Computed values

We ran PBE0@PBE on orthorhombic lead monoselenide in Cmcm and found that its computed bandgap energy is 1.71 eV. In experiments on PbSe (cubic, Fm-3m), the band gap is 0.28 eV.
When substitutional Ge on the P site in cubic Ca3 Cl3 P1 in Pm-3m (1 in 4) is calculated with GGA-PBE, the net magnetic moment of the simulation cell (spin only) is 0.997 μB and the maximum site-projected spin moment is 0.249 μB.
When the (010) surface plane of B27 titanium monosilicide (7.2 Å film) is calculated with DFT-LDA, the γ_surf is 2.30 J m⁻².
We ran RPBE+D3 on a neutral O monovacancy in tetragonal beryllium monoxide in P42/mnm (32-atom cell, Be-rich) (remark: doubtful: it includes the strain energy of another functional's geometry) and found that its defect formation energy is 1.95 eV.
We ran GGA-PBEsol on the (10-10) surface plane of trigonal Bi2 Eu1 In2 in P-3m1 (9.2 Å film) and found that its γ_surf is 0.54 J m⁻².
When a neutral Al vacancy (4-fold site) in La3Al3N2O6 in Cm (28-atom cell) is calculated with PBE+D3, the net magnetic moment of the simulation cell (spin only) is 3 μB and the maximum site-projected spin moment is 1.256 μB.
When In2GaAlSb2As2 in Cm is calculated with GGA-PBEsol, the V/N is 28.4 A^3/atom.
When a sheet of HfZrVTe6 in Cm (1 layer) is calculated with PBE+D3(BJ), the magnetic moment per atom is 0.19 μB/atom.
When Mg6Cu16Si7-type Hf6Ni16Ge7 is calculated with GGA-PBE, the average DOS within approximately ±0.4 eV of the Fermi level is 0.595 states/eV per atom.
When the (110) surface plane of tetragonal Al4 In1 in I4/mmm (4.2 Å film) is calculated with GGA-PBEsol (remark: doubtful: it includes the strain energy of another functional's geometry), the γ_surf is 0.91 J m⁻².
When the (010) surface plane of orthorhombic C3 Hf2 Ti1 in Cmmm (13.5 Å film) is calculated with GGA-PBEsol, the γ_surf is 1.93 J m⁻².
We ran SevenNet-l3i5+D3(BJ) (machine-learned potential) on monoclinic O2 Sn1 Zn1 in Cm and found that its heat of formation is -1.26 eV atom⁻¹.
When trigonal As3 B2 Ga1 in P3m1 is calculated with r²SCAN, the average DOS within approximately ±0.4 eV of the Fermi level is 0.067 states/eV per atom.
We ran GGA-PBEsol on the (010) surface plane of orthorhombic Nb1 Sb2 Ta1 in Imm2 (11.1 Å film) and found that its mean nearest-neighbor separation is 2.750 Å, its distance between the top and bottom atomic planes of the slab is 9.693 Å and its minimum atomic pair distance r_min is 2.617 Å.
When a neutral Sn monovacancy in tetragonal tin(IV) oxide in I4/m (36-atom cell, O-rich) is calculated with GGA-PBEsol, the defect formation energy is 6.94 eV.
We ran GGA-PBEsol on the (11-20) surface plane of trigonal Ag1 Al3 Cu1 in P3m1 (4.2 Å film) and found that its mean nearest-neighbor separation is 2.552 Å, its distance between the top and bottom atomic planes of the slab is 2.438 Å and its minimum atomic pair distance r_min is 2.510 Å.
When a neutral W monovacancy in trigonal S2 Se2 Ta1 W1 in P3m1 (24-atom cell) is calculated with rev-vdW-DF2, the average DOS within approximately ±0.4 eV of the Fermi level is 0.649 states/eV per atom.
When a neutral In monovacancy (next to 4 As) in orthorhombic As3 In4 P1 in Amm2 (32-atom cell, from the pure elements) is calculated with PET-MAD-S 1.6+D3(BJ) (machine-learned potential), the defect formation energy is 3.86 eV.
When a neutral Y monovacancy in cubic Laves phase yttrium dialuminide (24-atom cell) is calculated with GGA-PBEsol, the average outward displacement of the defect's nearest neighbors is 0.004 Å and the largest atomic shift in the host crystal is 0.215 Å.
When monoclinic In1 N6 Sc2 Y3 in Pm is calculated with GGA-PBE, the computed widest gap in the density of states around E_F is 0.543 eV and the computed electronic gap between occupied and empty levels is 0.543 eV.
When tetragonal Cl12 Cs3 Pt2 Rb1 in P-4m2 is calculated with r²SCAN, the heat of formation is -1.52 eV atom⁻¹.
When triclinic Mo1 Nb1 S6 W1 in P1 is calculated with optB86b-vdW (remark: doubtful: it includes the strain energy of another functional's geometry), the ΔH_mix relative to NbW2S6 (Cm) and NbMo2S6 (Cm) is -1.078 meV/atom.
We ran GGA-PBE on the (100) surface plane of tetragonal Ge3 Si2 Sn1 in I-4m2 (4.1 Å film, hydrogen-capped) and found that its excess energy per unit surface area vs. the bulk and free H2 molecules is 0.263 J m⁻².
We ran WC on the (11-20) surface plane of rhombohedral Ag1 Al2 Ni1 in R-3m (5.6 Å film) and found that its vacuum work function is 4.10 eV.